Computed values

When the reaction SiCH3* + H* → CH4* + Si* on Ni/Si-terminated NiSi(111) is calculated with r2SCAN+rVV10//rev-vdW-DF2 (remark: the same calculation in rev-vdW-DF2 missed its lab check), the Ea relative to separately adsorbed reactants is 2.40 eV.

When gaseous Zn2(C7H16NO)2(Et)2 in the saturated vapor over solid Zn2(C7H16NO)2(Et)2 (C7H16NO has SMILES CN(C)CCC(C)(C)[O-]) (molecular crystal, space group P21/c, 2 formula units per primitive cell) is calculated with r2SCAN+rVV10//rev-vdW-DF2 (remark: the same calculation in rev-vdW-DF2 missed its lab check on differences between like compounds; melting and decomposition are ignored), the mole fraction at the temperature giving a vapor pressure of 1 Torr is 1.

We ran ωB97M-V//ωB97X-D3(BJ) on the gas-phase dissociative electron attachment e⁻ + RuO2(OH) → RuO2⁻ + OH (remark: not checked against measurements) and found that its 0 K thermochemical threshold energy is 0.75 eV.

We ran dielectric-dependent range-separated hybrid r2SCAN on S-for-Mo substitution in a freestanding 2H-phase MoS2 monolayer and found that its thermodynamically stable charge state with the Fermi level at mid-gap is 0.00 e, its highest stable charge state is 1 e and its q_min (stable charge states) is -1 e.

When a Si DB backed by three N atoms near the interface of Si3N4 with the polar faces of GaN (1.0 Å into the amorphous Si3N4 from interface 2, the N face, (000-1), of GaN against Si3N4, total charge 0, reaction: Si-H + NH3 → Si-NH2 + H2) is calculated with RPBE + transition-state theory with a kT/h prefactor (remark: one path at one site in one model; not checked against measurements), the log10 of the forward rate constant (s⁻¹) from the ZPE-corrected barrier at 125 °C is -8.3, the log10 of the forward rate constant (s⁻¹) from the ZPE-corrected barrier at 400 °C is 0.6, the log10 of the ZPE-corrected reverse rate constant in s⁻¹ at 125 °C is -1.3 and the log10 of the ZPE-corrected reverse rate constant in s⁻¹ at 400 °C is 4.8.

We ran rev-vdW-DF2 on the band of the symmetric N-H stretch of NH2 bonded to Si (one mode per cell) at the reacting site before the step N-HfCl3* + NH3 → N-HfCl2(NH2)* + HCl (earlier: HfCl4 binds at N-H and loses Cl as HCl) on β-Si3N4(0001) with 6.0 NH2 and 6.0 NH per nm² (1.5 nm² cell) and found that its d_avg of the bonds involved in the stretching mode is 1.018 angstrom.

We ran PBE0-D3(BJ)//ωB97X-D3(BJ) on the gas-phase dissociation AsH2(NEt2) → AsH2 + NEt2 (remark: not checked against measurements) and found that its bond strength (BDE, 0 K) is 2.11 eV.

When HfCl4 adsorbed on a full inhibitor layer of butanal (bound by butanal → C4H7O* + ½ H2; 3.8 per nm²) on bare Ru(0001) surface (1.57 nm² cell) is calculated with r2SCAN+rVV10 (remark: not checked against measurements; it binds more strongly between the inhibitors), the non-dissociative adsorption energy (negative if bound) is -0.48 eV.

When the point defect As(Al) in zinc-blende AlSb (neutral, 1e20 defects/cm³) is calculated with r2SCAN + T-matrix and Boltzmann transport (remark: this method missed its lab check), the LTC at room temperature with the defect modelled solely by its mass difference ΔM is 46.7 W/m-K and the lattice thermal conductivity at room temperature with defect scattering from force-constant changes only is 22.4 W/m-K.

We ran B3LYP-D4/C-PCM on the transition state in the aqueous oxidation of the Ge-Si bond of GeH2(SiH3)-SiH3 (a cluster model of SiGe) by H2O2 with HF (3 further explicit waters, etchant at 1 mol/L, its parts already together, one-step oxidation; at this point: Ge-O forms, Si-O forms, Ge-Si breaks, O-O breaks and 4 H transfers) and found that its length of the Ge–Si bond to the leaving group is 2.483 angstrom, its modulus of the imaginary frequency ωi is 394 cm-1, its d(Ge–O) of the forming bond is 2.676 angstrom and its angle θ between the incipient bond and the bond to the leaving group (LG) is 43 deg.

We ran ωB97M-V//ωB97X-D3(BJ) on the gas-phase dissociation MnCp(OH)⁻ → Mn(OH)⁻ + Cp (remark: not checked against measurements) and found that its ΔE_diss(0 K) is 2.63 eV.

When a C atom (in C6H15O3Si; bonded to 3 H and C; one of 3 alike) of the adsorbed product of the step O-H* + Si(OEt)4 → O-Si(OEt)3* + EtOH on HfO2(-111) (monoclinic, hydroxylated, 2.3 terminal OH nm⁻² + 2.3 bridging OH nm⁻²) (coverage 0.76 per nm²) is calculated with r2SCAN ΔSCF on r2SCAN+rVV10 geometries (remark: its lab check passed, but had no case like this; the product may have lower forms), the C 1s binding energy (referenced to the vacuum level of the adsorbate-free surface, calibrated to one measured line) is 289.71 eV.

We ran r2SCAN ΔSCF on r2SCAN+rVV10 geometries on a C atom (bonded to 3 H and C; one of 2 alike) of gaseous chlorodiethylaluminium (AlEt2Cl) (isolated molecule) (remark: its lab check passed, but lacked some of these elements) and found that its C 1s core ionization energy (vacuum-level reference, calibrated using one measured peak) is 290.53 eV, its C 1s XPS peak shift in binding energy, referenced to C with 4 bonded H neighbours in CH4 vapour is -0.31 eV, its C 1s initial-state shift vs. C bound to 4 H in CH4(g) is 0.34 eV and its C 1s core-level shift minus its initial-state part, relative to C bonded to 4 H in gas-phase CH4 is -0.65 eV.

When the gas-phase electron-impact dissociative ionization e + AsOCl2 → AsOCl⁺ + Cl + 2e is calculated with CCSD(T)//ωB97X-D3(BJ) (remark: not checked against measurements), the 0 K thermochemical threshold energy is 12.00 eV.

When the reaction Al(CH3)2* + F* → Al vacancy + AlF(CH3)2(g) at a top Al atom (originally bonded to 2 O and 2 F) on a-Al2O3 with 7.2 F/nm² (1.11 nm² cell) is calculated with r2SCAN+rVV10 (remark: not checked against measurements; a state may be metastable; one patch of a glass that a learned potential made; the surface is metastable, as it has a lower form), the energy change on desorption of the etch product is 2.72 eV.

When the gas-phase bond fission of SeI4 yielding SeI3 + I is calculated with r2SCAN-D4//ωB97X-D3(BJ) (remark: not checked against measurements), the bond strength (BDE, 0 K) is 0.58 eV.